Calculated properties

r²SCAN on r²SCAN+rVV10 geometries predicts that a surface Al atom (bonded to 3 N, and to Cl of the adsorbate; 1.7 Å below the adsorbate-free surface's top heavy atom) beside reacted SiH2Cl2 (split into ClH2Si (on Al and F) and Cl (on Al)) on partially F-terminated AlN(0001) (three F to every four top Al atoms) (coverage 1.00 per nm²) (remark: the slab has an unscreened polarization field; other products may be lower) has a Bader charge of Al (ground state) of 2.39 e and a Bader charge of Al (with the core hole, counting its charge) of 2.64 e.
B2GP-PLYP-D3(BJ)//ωB97X-D3(BJ) gives the gas-phase dissociative ionization e⁻ + LaCl<sub>3</sub>(thf) → LaCl<sub>2</sub>(thf) + Cl⁺ + 2 e⁻ (thf: tetrahydrofuran) (remark: not checked against measurements) a thermochemical threshold energy at 0 K of 18.53 eV.
optB86b-vdW on r²SCAN geometries gives Os on Ta's site in TaC (Fm-3m) (remark: not checked against measurements) a solution energy (against bulk Os and bulk Ta) of 3.89 eV.
DD-RSH-CAM gives a Sn substitutional on Al (Sn<sub>Al</sub>) in ordered AlSb<sub>0.5</sub>As<sub>0.5</sub> (#115) (an ordered alloy) (remark: this method missed its lab check) a highest stable charge of 1 e and a lowest stable charge of 0.00 e.
DLPNO-CCSD(T)/CBS//B3LYP-D4 plus ωB97M-V/SMD solvation gives Si–C bond cleavage by HF in the low-k organosilicate cluster model Si(OH)<sub>3</sub>-CH<sub>3</sub> in aqueous solution (no further explicit waters, etchant at 1 mol/L, associative path) (remark: this method missed its lab check; the change with temperature is unreliable) a log10 of the Eyring rate per bond in s⁻¹ (80 °C, 1 mol/L of etchant) of -12.9.
HSE06 on r²SCAN+rVV10 geometries predicts that polar orthorhombic (Pca21) ZrO2 with Sn on 6.25% of the cation sites ((111) film at 0% biaxial strain, one quasi-random Zr30Sn2O64 cell, uniform polarization reversal with oxygen crossing the cation planes, through Pbcm) (remark: not checked against measurements) has a switching barrier of 167.2 meV per formula unit.
r2SCAN gives ordered V-for-Ru substitution (1 per 16 Ru sites) in Ru (#194) (neutral Ru15V cell of symmetry P-6m2, in tension along [0001], other stresses relaxed) a transverse strain (perpendicular to the load and to [2-1-10], at 10.5% tensile strain) of -1.8 %, a transverse strain (perpendicular to the load and to [2-1-10], at 11.1% tensile strain) of -1.9 %, a transverse strain (perpendicular to the load and to [2-1-10], at 12.5% tensile strain) of -2.2 % and a transverse strain (perpendicular to the load and to [2-1-10], at 15% tensile strain) of -2.8 %.
rev-vdW-DF2 predicts that the reaction AlClF* → AlCl* + F* on Al-terminated NiAl(100) (remark: this method puts whole depositions too far uphill) has a reaction energy (each species adsorbed separately) of -0.42 eV.
HSE06 gives a Mn–Be defect pair (Mn<sub>Ga</sub>–Be<sub>i</sub>) in alpha-GaN (charge +2, spin 2, about Cs symmetry, nucleus: Ga with 4 N at 1.93 to 1.97 Å, 3.2 Å from the atom with the most spin, mean of 2 alike) (remark: the isotropic part lacks core polarization) a principal ⁶⁹Ga hyperfine value (smallest in size) of 15.8 MHz, a principal ⁶⁹Ga hyperfine value (middle in size) of 16.2 MHz and a principal ⁶⁹Ga hyperfine value (largest in size) of 19.6 MHz.
PBEsol on r²SCAN+rVV10 geometries gives anatase TiO2 with 1 Dy for Ti and 1 F for O in 16 formula units (lowest arrangement found, stress-free, space group Pm, the ideal anatase cell's axes a ≤ b) (remark: not checked against measurements; functionals give different space groups) a mean Born effective charge of Ti along a of 6.30 e, a mean Born effective charge of Ti along b of 6.41 e, a mean Born effective charge of Ti along c of 5.60 e, a mean Born effective charge of Dy along a of 3.72 e, a mean Born effective charge of Dy along b of 4.58 e and a mean Born effective charge of Dy along c of 4.25 e.
r2SCAN gives an O atom (neighbours Zn at 1.86 Å (which has 4 O), Zn at 1.90 Å (4 O), In at 2.09 Å (6 O); 2.34 Å from the defect) at interstitial H (charge -1; as H on metal; nearest metals In at 1.9 Å, In at 2.0 Å, Zn at 2.5 Å, Zn at 2.8 Å and In at 3.0 Å) in amorphous In-Zn oxide (In:Zn = 2:1) (remark: such values missed their lab check; a learned potential made the glass; usually not the lowest form at this charge) a quadrupole coupling C_Q of ¹⁷O of 5.26 MHz and a field-gradient asymmetry η of 0.52.
RPBE predicts that an individual Ir atom on the (110) surface of V (remark: the same calculation in r2SCAN+rVV10 missed its lab check on metal adatoms; the slab's magnetism may be an artefact) has an adsorption energy from the free atom (negative if bound) of -7.413 eV.
r²SCAN+rVV10 gives the reaction NiBr* + Cl* + HBr(g) → NiBr2* + HCl(g) at the added Ni atom (originally bonded to 4 Cl) on NiCl<sub>2</sub>(10-14) with one added NiCl<sub>2</sub> unit (1.44 nm² cell) (remark: not checked against measurements) a reaction energy of the ligand's uptake of -0.16 eV.
rev-vdW-DF2 predicts that the band of the antisymmetric deformation of CH3 bonded to two Rh (the lower in wavenumber of 2 such; one mode per cell) at the reacting site after the step OMe* → O* + CH3* (earlier: OMe is adsorbed alone) on Rh(111) with no preadsorbed species (1.0 nm² cell) (remark: not checked against measurements; the product may have lower forms) has an infrared intensity (per cell, field normal to the surface) of 0.5 km/mol.
PBEsol predicts that La:ZrO<sub>2</sub> in the antipolar Pbca phase, 12.5 cation% La, with compensating V_O on 3.12% of O sites (clamped to the polar phase's (111) plane at 0% biaxial strain, in its own lowest orientation, one quasi-random Zr28La4O62 cell) (remark: not checked against measurements) has a shortest edge of the pseudocubic cell of 5.130 Å, a middle edge of the pseudocubic cell of 5.167 Å and a longest edge of the pseudocubic cell of 5.244 Å.
r²SCAN ΔSCF on r²SCAN+rVV10 geometries predicts that a C atom (in C4H10AlO; bonded to 3 H and Al) of the adsorbed product of the step O-H* + AlMe2(OiPr) → O-AlMe(OiPr)* + CH4 on chlorinated (0001) surface of α-Al<sub>2</sub>O<sub>3</sub> carrying 5.1 terminal (singly bonded) Cl and 5.1 bridging OH per nm² (coverage 0.73 per nm²) (remark: its lab check passed, but had no case like this; the product may have lower forms) has a core-level C 1s binding energy (from the vacuum level of the adsorbate-free surface, calibrated to one measured line) of 289.60 eV.
LDA gives rock salt Zn0.67Mg0.33O with S on 2.08% of the anion sites (stress-free, one quasi-random Zn32Mg16O47S cell) (remark: not checked against measurements) a lattice constant a of 4.216 Å.
r2SCAN predicts that Be solute in nickel silicide (NiSi<sub>2</sub>) (#225) (rich limits set by the pure elements or spontaneous vacancies, ignoring other compounds) (remark: this method missed its lab check; this route is in doubt) has an equilibrium activation energy of diffusion by Si vacancies, from its most stable site (Ni-rich) of 1.68 eV and an equilibrium activation energy of diffusion by Si vacancies, from its most stable site (Si-rich) of 1.85 eV.
one-shot HSE06 on r²SCAN+rVV10 orbitals and geometries predicts that an unsupported (11-20)-oriented slab of 8 cation layers from the P-3m1 hexagonal polymorph of La<sub>2</sub>O<sub>3</sub> (indexed on a 3.9 × 3.9 × 6.1 Å cell, with 2 HF taken up on each face per 41 Å² cell) (remark: not checked against measurements; sensitive to the arrangement of H) has a change in ionisation energy from the bare film (from the bulk band edge, mean of both faces) of 0.81 eV.
CCSD(T)//ωB97X-D3(BJ) gives gaseous SiF(OMe)3 (name: fluorotrimethoxysilane) (remark: not checked against measurements) a vertical ionization energy of 11.23 eV and an adiabatic ionization energy of 10.20 eV.
ωB97X-D3(BJ) gives the reactant complex of the gas-phase oxidative addition NbHCp2 + N2H4 → NbH(NH2)2Cp2 (triplet) a N-N distance (bond that the reaction breaks) of 1.43 Å, a N-N Mayer bond order (bond that the reaction breaks) of 1.11, a Nb-N distance (shorter bond that the reaction forms) of 3.75 Å, a Nb-N Mayer bond order (shorter bond that the reaction forms) of 0.03, a Nb-N distance (longer bond that the reaction forms) of 3.96 Å and a Nb-N Mayer bond order (longer bond that the reaction forms) of 0.00.
r2SCAN gives Pca2₁ Hf<sub>0.5</sub>Zr<sub>0.5</sub>O<sub>2</sub> with 6.25% Mg on cation sites, compensated by vacancies on 3.12% of O sites (clamped to the polar phase's (001) plane at -2% biaxial strain, in its own lowest orientation, one quasi-random Hf15Zr15Mg2O62 cell) (remark: not checked against measurements) an energy relative to the polar Pca21 film of -25.1 meV per formula unit.
PBEsol on rescaled r²SCAN geometries gives a freestanding 1.06 nm (01-12) film of intermetallic Pt<sub>2</sub>Al<sub>3</sub> (#164) (15 atomic layers) (remark: this method missed its lab check on elements' work functions) a work function of 4.68 eV.
rev-vdW-DF2//r²SCAN+rVV10 predicts that the etch step (*O)3SiF + HF(g) + HF(g) → (*O)2SiF2 + *OH + HF(g) (HF breaking the Si-O back bond, with a second HF as the proton's relay; once the site has reacted with 1 HF) on siloxane-terminated α-quartz SiO<sub>2</sub>(0001), bare (1.44 nm² cell) (remark: r2SCAN+rVV10 missed its lab check on barriers) has an activation barrier (from the adsorbed state) of 0.73 eV, a transition-state energy (relative to the separated reactants) of 0.05 eV and a reverse barrier (from the adsorbed products) of 0.18 eV.